Simulation summary

[HSE06 (relaxed in HSE06)] interstitial molecular O2 in amorphous gallium zinc oxide (Ga:Zn = 2:1), at a site beside a void where it rests at charge 0 as a triplet O2 molecule, with O bonded to Zn at 2.44 Å, and O bonded to no metal (remark: a learned potential made the glass; not checked against measurements, and a related check on crystals missed; one site in one model): (0/2−) CTL below the CBM = 0.83 eV, (0/−) CTL below the CBM = 0.94 eV, (−/2−) CTL below the CBM = 0.72 eV
[r2SCAN meta-GGA] In-Ga-Zn oxide (amorphous, 4:2:3 metal atomic ratio), O atom (bonded to 2 In and 1 Zn; to 1 In and 2 Zn without the defect; 2.29 Å from the defect) at an O vacancy holding one H (charge +1; as H on metal; the missing O was bonded to 3 In and 1 Zn; nearest metals In at 1.9 Å, Zn at 2.0 Å, In at 2.5 Å, In at 3.1 Å and Zn at 3.5 Å) (remark: not checked against measurements; a learned potential made the glass; without the cell's charged background, about 0.2 eV higher per unit of positive charge; with the core hole its sign may differ): initial-state O 1s core-level binding energy shift relative to the O average in the defect-free film = -0.09 eV, initial-state ΔBE(O 1s) vs. the same atom without the defect = 0.49 eV
[r2SCAN meta-GGA] monoclinic ZrO2 (space group #14), C interstitial defect (C_i), charge +2, C1 symmetry, local vibrational mode: the 3rd highest of 3 (remark: its lab check passed, but had no case like this; may lie within the host's longitudinal optical band): ¹²C→¹³C isotope shift of the harmonic frequency for the defect's C atom = -3.8 1/cm
[optB88-vdW//rev-vdW-DF2] reaction TiCpCl2* → TiCl2* + (Cp)* on Al-terminated γ-TiAl(110) (remark: this method puts whole depositions too far uphill): ΔE_rxn (species adsorbed separately) = 0.83 eV
[PBE0-D3(BJ) on r2SCAN+rVV10 geometries] Si44N62H26 model of a-SiN:H with 20% hydrogen content, one He atom, at one cell's bottleneck, in a ring of 8 Si and 8 N atoms, centred 1.79 Å from the nearest atom of the undisturbed glass, closest contact He to H 1.99 Å (remark: not checked against measurements; the glass is a bond-switching model): activation energy for permeation, from the gas phase to the top of the easiest path through the glass = 0.65 eV, migration energy Em (deepest site to the peak of the lowest-barrier path across the glass) = 0.61 eV
[r2SCAN meta-GGA] amorphous InGaZnO with metal composition In:Ga:Zn = 1:2:1 in atomic ratio (remark: a learned potential made the glass): mean Bader partial charge of indium = 1.95 e, mean Bader partial charge of gallium = 1.95 e, mean Bader partial charge of zinc = 1.32 e, mean Bader partial charge of oxygen = -1.31 e
[r2SCAN+rVV10] Ir adatom on a free-standing 1H-WSe2 monolayer with a nearest-neighbour Se divacancy in the top layer (remark: this method missed its lab check): binding strength at the deepest site, measured from the isolated atom (positive if bound) = 6.23 eV, energy at the top of the pass-through barrier, relative to the atom far from the sheet = -2.58 eV, E_f at the lowest-energy site (μ_Ir = bulk Ir) = 1.35 eV, saddle-point energy for Ir permeation through the sheet, relative to bulk Ir = 5.01 eV, lowest-energy-site energy with respect to an adatom on the pristine monolayer = -3.68 eV, transition-state energy for passing through the sheet, relative to an adatom on the pristine sheet = -0.03 eV
[detailed balance with unit sticking on optB88-vdW//rev-vdW-DF2] dmbd adsorbed on Ru(10-11), dmbd: 2,3-dimethylbutadiene (remark: the same calculation in rev-vdW-DF2 missed its lab check on binding energies): base-10 logarithm of the desorption rate constant in s⁻¹ at 200 °C = -9.3, base-10 logarithm of the desorption rate constant in s⁻¹ at 300 °C = -4.4, base-10 logarithm of the desorption rate constant in s⁻¹ at 400 °C = -1.1
[r2SCAN-D4/SMD//B3LYP-D4] OH⁻-induced Ge–Ge cleavage of GeH2F-GeH3 in water (cluster model for Ge), 3 further explicit waters, etchant at 1 mol/L, associative path (remark: this method missed its lab check; ωB97M-V's barriers for Ge and SiGe are far above those from measured etch rates): ΔG‡(25 °C, largest rise from reactants or any earlier minimum) = 70.8 kJ mol⁻¹, log10 of the Eyring rate constant per bond (s⁻¹) at 25 °C and 1 M etchant = 0.4
[scalar-relativistic CCSD(T)] free pair of neutral yttrium and tantalum atoms, lowest electronic state found, relative to the separate atoms (remark: not checked against measurements): V(r = 0.9 Å) = 358.5 eV, V(r = 1 Å) = 222.6 eV
[HSE06 on r2SCAN geometries] low-density amorphous structure of InGaZnO4 at 5.24 grams per cubic centimetre, Ga atom (bonded to 4 O; 2.68 Å from the defect) at an O vacancy holding two H (charge 0; as two H on metals; the missing O was bonded to 2 Ga and 1 Zn; nearest metals Zn at 1.7 Å, Ga at 2.0 Å, Ga at 2.7 Å, Zn at 2.8 Å and Zn at 3.5 Å) (remark: such values missed their lab check; a learned potential made the glass; includes a lasting rearrangement of the glass; the sign means little, as η is near 1): ⁷¹Ga quadrupolar coupling constant C_Q = 30.1 MHz
[CCSD(T)//ωB97X-D3(BJ)] gas-phase silylation reaction RuCl4 + Si2H6 → Ru(SiH3)Cl3 + SiH3Cl (remark: not checked against measurements; a ground state's spin is unsure; a species has a lower, rearranged form): H(products) − H(reactants) at 298 K = -141.5 kJ mol⁻¹
[DD-PBE0] F_i defect in amorphous In-Ga-Zn oxide, cation ratio In:Ga:Zn = 2:1:3, at a site where it rests at charge -1 as a fluoride ion, with F bonded to In at 2.15 Å, In at 2.17 Å, In at 2.62 Å, Fermi level at the conduction band minimum, against ½F2 (remark: a learned potential made the glass; not checked against measurements; one site in one model): formation energy of the defect in the -1 charge state = -3.79 eV
[RPBE on r2SCAN+rVV10 geometries] Ru/o-Hf0.5Zr0.5O2/Ru stack in short circuit ((111)-oriented Pca2_1 film, (0001)-oriented metal), 6 cation planes thick, ordered alloy, hcp Ru strained to fit the film, abrupt single-domain model, polarization counted from cubic fluorite, with 1 O added for each outermost cation at its top interface, polarized toward the top interface (remark: not checked against measurements; includes any change in the interface's reconstruction): uncorrected change in energy on oxygen uptake by the stoichiometric interface, with O2 at 0 K as reference = -2.15 eV per O added
[B2GP-PLYP-D3(BJ)//ωB97X-D3(BJ)] gaseous V(OiPr)3, name: triisopropoxovanadium (remark: the singlet is spin-contaminated, so the true gap may differ much): electronic energy difference (singlet minus triplet) = 0.32 eV
[PBEsol + Boltzmann transport with a constant mean free path] HfRuSi (space group Ima2), r2SCAN structure, axes c < a < b (remark: the same calculation in r2SCAN missed its lab check; so anisotropic that a polycrystal's value can lie far from the mean): ordinary Hall effect (OHE) coefficient in a weak a-axis magnetic field at 295 K (negative for electrons) = 13.4 ×10⁻¹⁰ m³/C, ordinary Hall coefficient for B ∥ b and ωcτ ≪ 1 at 295 K (RH < 0 for electrons) = 2.54 ×10⁻¹⁰ m³/C, initial slope dρ_H/dB of the ordinary Hall resistivity at 295 K for B ∥ c (negative if electron-like) = 1.20 ×10⁻¹⁰ m³/C, orientationally averaged weak-field ordinary Hall coefficient at 295 K = 5.70 ×10⁻¹⁰ m³/C
[scalar-relativistic r2SCAN] an isolated pair of neutral Ga and Te atoms, lowest electronic state found, classical scattering by the repulsive part of the potential, Te striking Ga at rest, by laboratory energy (remark: not checked against measurements): nuclear stopping cross-section Sn(E) at E = 283 eV = 588 eV Å², nuclear stopping cross-section Sn(E) at E = 849 eV = 1130 eV Å², nuclear stopping cross-section Sn(E) at E = 2830 eV = 2120 eV Å², nuclear stopping cross-section Sn(E) at E = 8490 eV = 3330 eV Å²
[scalar-relativistic r2SCAN] free pair of neutral aluminum and gold atoms, lowest electronic state found, relative to the separate atoms (remark: not checked against measurements): V(r = 0.6 Å) = 833.2 eV, V(r = 0.7 Å) = 494.1 eV, V(r = 0.8 Å) = 306.1 eV, V(r = 0.9 Å) = 193.7 eV, V(r = 1 Å) = 122.6 eV, V(r = 1.1 Å) = 77.15 eV
[r2SCAN+rVV10] bare W(110) surface, reaction [C2H3O2]* + Zr(NMe2)4 → NMe2* + [C2H3O2]Zr(NMe2)3* (Zr(NMe2)4 = tetrakis(dimethylamido)zirconium) at a full inhibitor layer of acetic acid (bound by AcOH → C2H3O2* + ½ H2; 7.4 per nm²), 1.48 nm² cell (remark: not checked against measurements; from a constrained structure, not a true saddle): TS energy relative to separated reactants = 6.48 eV, activation energy from the adsorbed state = 7.09 eV
[r2SCAN+rVV10] a single Rh adatom on bare Si(100), with buckled dimers (p(2×2)), including any reaction with the surface (remark: this method missed its lab check; an atom lies within the surface; it reacts with the surface, and a lower structure may well be missing): Eb = E_slab + E_atom − E_slab+atom = 5.32 eV
[optB88-vdW//rev-vdW-DF2] reaction Co(CH3CH(CH2)CH3)(tmeda)Cl* + H* → Co(tmeda)Cl* + CH3CH(CH3)CH3* on Al/Co-terminated CoAl(110), tmeda: tetramethylethylenediamine (remark: the same calculation in rev-vdW-DF2 missed its lab check; a bond is so stretched that an adsorbate may be little more than its pieces; the barrier may be far too high, as the path may not begin at the reactant's lowest pose; the path may not begin at the reactant's pose; further bonds break past the saddle): activation barrier with respect to the separately adsorbed reactants = 1.03 eV
[ωB97X-D3(BJ)] transition state for H2O + SiH(OSiH3)3 → H2 + Si(OH)(OSiH3)3 in the gas phase, singlet path; second reactant: a molecular model of a hydride; surface modeled: silica: r_Si–O (forming bond) = 1.83 angstrom, Mayer bond order of the incipient Si···O bond = 0.76
[HISS] self-trapped holes (a peroxide at charge +2) in amorphous In-Ga-Zn oxide (In:Ga:Zn = 1:4:1), on atoms within a few Å of an O site at the top of the valence band, originally bonded to Ga at 1.90 Å, Zn at 1.91 Å, Zn at 1.98 Å (remark: a learned potential made the glass; not checked against measurements, and a related check on crystals missed; one site in one model; includes a lasting rearrangement of the glass): (2+/0) CTL below the CBM = 2.77 eV, (2+/0) CTL above the VBM = 1.30 eV
[HISS] an O vacancy near the interface of amorphous Al2O3 on amorphous InGaZn4O7, 5.1 Å into the amorphous Al2O3 from interface 2, at a site bonded to 3 Al, Fermi level at the VBM of amorphous InGaZn4O7, against O2 molecules (remark: one site in one model; a lower structure may be missing; not checked against measurements): formation energy, charge state +2 = -2.94 eV